With r2SCAN + spin-orbit coupling, we obtain for free holes in Y3GaC (Pm-3m, No. 221) (remark: The undoped crystal's own electrons and holes change the coefficient by 10 μV/K or more up to 10²⁰ per cm³ at 300 K, up to 10²⁰ at 600 K and up to 10²¹ at 900 K, and the second set's often at heavier doping and lower temperature too. Those values, of which some even have their sign reversed, hang on the overlap, and on giving electrons and holes the same relaxation time. r2SCAN can close a real gap. HSE06 gives these bands no gap) a Seebeck coefficient at 900 K (doping 1e+18 per cm³) of -16 μV/K, a Seebeck coefficient at 900 K (doping 1e+19 per cm³) of -14 μV/K, a Seebeck coefficient at 900 K (doping 1e+20 per cm³) of 6 μV/K and a Seebeck coefficient at 900 K (doping 1e+21 per cm³) of 109 μV/K. With r2SCAN+rVV10, we obtain for BiMgO2F (P4mm) (at 600 K) a lattice thermal conductivity of 3.5 W/(m K), an isotopically pure lattice thermal conductivity of 3.5 W/(m K), a lattice thermal conductivity in 100 nm grains of 2.5 W/(m K), a lattice thermal diffusivity of 1.2 mm²/s, an isochoric heat capacity of 2.81 MJ/(m³ K) and a heat capacity weighted anharmonic linewidth percent of frequency of 7.7. Calculations on conduction electrons in Ba3CrN3 (P6_3/m, No. 176) with HSE06 + spin-orbit coupling yield a Seebeck coefficient at 600 K (doping 1e+18 per cm³) of -16 μV/K, a Seebeck coefficient at 600 K (doping 1e+19 per cm³) of -16 μV/K, a Seebeck coefficient at 600 K (doping 1e+20 per cm³) of -17 μV/K and a Seebeck coefficient at 600 K (doping 1e+21 per cm³) of 3 μV/K. With r²SCAN, we obtain for ZnAlON (Pca2_1, No. 29) (at 300 K) a cubic forces at classical thermal displacements percent of harmonic of 16, a four phonon percent of heat carrying phonons scattering of 7 and a tunnelling percent of conductivity of 1.